Computed values

| formula | system | functional | remark | energy barrier from the adsorbed reactants to the transition state [eV] | energy of the transition state with respect to the infinitely separated reactants [eV] | back-reaction barrier [eV] | overall forward barrier (maximum energy rise between any two states in reaction order) [eV] |
|---|---|---|---|---|---|---|---|
| Cl-terminated α-cristobalite SiO$_{2}$(101) (4.9 Cl nm⁻²) | etch step (*O)2SiCl2 + HCl(g) → (*O)SiCl3 + *OH (HCl breaking the Si-O back bond; once the site has reacted with 1 HCl), in-plane cell area of 1.63 nm² | r2SCAN+rVV10 | this method missed its lab check on barriers | 1.56 | 1.41 | 0.48 | 1.56 |